cobalt dichloride (CoCl₂), freestanding sheet, isotropic in-plane strain of +1.2%
functional: PET-OMat-S (machine-learned potential)
remark: without LO-TO splitting
highest phonon wavenumber at q = 0 (without LO–TO splitting): 241 1/cm